First-principles data

compound & space group & system & functional & remark & result \\
\hline
RhCu2Al3 & P-3m1 & - & DFT-PBEsol & - & electronic DOS in a window of about ±0.4 eV centered on the Fermi energy 0.252 states/eV per atom \\
NbWSi$_{3}$C$_{5}$ & No. 156 & nitrogen dopant on a carbon site (site 4 of 5), substituted fraction x = 1/20 & r²SCAN+SOC & - & electronic DOS in a window of about ±0.4 eV centered on the Fermi energy 0.298 states/eV per atom \\
Rb$_{2}$TeSe$_{2}$ & No. 36 & (110) surface plane, 6.3-Å-thick slab & DFT (r2SCAN) & - & electron affinity χ 2.11 eV \\
Co$_{3}$PtNi$_{2}$ & No. 141 & (001) surface plane, 21.0-Å-thick slab & SOGGA & - & electron work function 4.73 eV \\
Tl$_{2}$ZrBr$_{6}$ & No. 12 & - & DFT (LDA) & - & formation energy from the elements -1.43 eV per atom \\
Ti$_{4}$CO$_{5}$ & No. 2 & neutral vacant titanium site (next to 2 C and 4 O), 30-site supercell & DFT (r2SCAN) & - & electronic DOS in a window of about ±0.4 eV centered on the Fermi energy 0.247 states/eV per atom \\
Mn$_{2}$IrPtSn$_{2}$ & No. 115 & - & PET-OMat-S (machine-learned potential) & - & compression modulus 109 GPa \\
SrLa$_{2}$AlO & No. 10 & chlorine dopant on an oxygen site, substituted fraction x = 1/6 & SevenNet-l3i5 (machine-learned potential) & - & substitutional energy 3.43 eV \\
TiCoPtGa & R3m & - & MGGAC & - & maximum site-projected spin moment 1.721 Bohr magnetons \\
magnetoplumbite-type SrM & - & neutral vacant oxygen site (site 5 of 5), 64-atom host supercell, chemical potentials taken from the elemental phases & DFT (r2SCAN) & - & defect formation energy 2.91 eV \\
MoRu2Ni2 & I4mm & (110) surface, 5.5 Å film & HISS & - & calculated band gap 0.00 eV \\
CdZn3S4 & R3m & (11-20) surface, 3.9 Å film & DFT-PBEsol & - & ionization potential 6.15 eV \\
Cs$_{2}$SnZn$_{2}$Te$_{4}$ & No. 12 & (010) surface plane, 4.5-Å-thick slab & N12-SX & - & calculated minimum direct energy gap 2.139 eV \\
MgZrIrIn & No. 216 & (110) surface plane, 9.3-Å-thick slab & TPSS & doubtful: it includes the strain energy of another functional's geometry & surface energy σ 1.62 J/m^2 \\
Ta$_{4}$GaTe$_{2}$Se$_{2}$S$_{4}$ & No. 44 & - & DFT (r2SCAN) & - & atomic volume 23.0 Å³/atom \\
SrAu2SnS4 & I222 & - & PET-MAD-S 1.6 (machine-learned potential) & - & formation energy from the elements -0.83 eV per atom \\
CaLa2HfO6 & P21/c & - & HISS+SOC & - & calculated minimum direct energy gap 7.322 eV \\
TiPtAuCu & No. 119 & - & r²SCAN+SOC & - & calculated band gap 0.00 eV \\
L21 TaCo$_{2}$Al & - & - & DFT (r2SCAN) & - & atomic volume 13.0 Å³/atom \\
antiperovskite Ca3SnO & Pm-3m & Bi substituting for Sn, 1 in 8 & r²SCAN+D3(BJ)-ATM & doubtful & substitutional energy -0.12 eV \\
Ba5SrMg4 & P4/mmm & Ca substituting for Ba (4-fold site), 1 in 20 & DFT (r2SCAN) & - & substitutional energy 0.12 eV \\
Ta$_{8}$PdPt & No. 2 & - & EAM (force field) & - & polycrystalline shear wave velocity 1.923 km/s; elastic Debye temperature θ$_{D}$ 246.4 K \\
HfZrTi2S8 & C2/m & sheet, 2 layers & rVV10 & - & directionally averaged hole effective mass (harmonic mean) 0.240 m_0 \\
YAlNb2O8 & C2 & - & DFT-PBEsol & - & atomic volume 10.7 Å³/atom \\